DFT results

compound & space group & functional & result \\
\hline
BaHfAl & Cmcm & r2SCAN meta-GGA & formation energy from the elements -0.28 eV per atom \\
TiCoZnSb$_2$ & R3m & r²SCAN+rVV10 & magnetization M 0.00 Bohr magnetons per atom \\
TiBO3 & C2/c & r2SCAN meta-GGA & magnetization M 0.20 Bohr magnetons per atom \\
CsFeMoO$_5$ & Pnma & r²SCAN+U & formation energy from the elements -1.95 eV per atom \\
GaAl$_2$V$_3$O$_{12}$ & C2 & HSE06 hybrid DFT & elastic modulus E at the HSE06 level 40 GPa; shear modulus μ 19 GPa; B$_0$ 14 GPa; smallest directional shear modulus 12.1 GPa \\
ZrRe$_4$B$_5$ & Cmcm & r2SCAN meta-GGA & atomic volume 10.5 Å^3/atom \\
Ba3Mo2As4 & F-43m & r2SCAN meta-GGA & density 4.65 g cm⁻³; formation energy with respect to competing phases 149 meV per atom; atomization energy per atom 4.03 eV per atom \\
VRu3Si2 & Cmcm & r2SCAN meta-GGA & density 8.97 g cm⁻³; formation energy with respect to competing phases 4 meV per atom; atomization energy per atom 6.13 eV per atom; density of states at the Fermi level 0.36 per eV per atom \\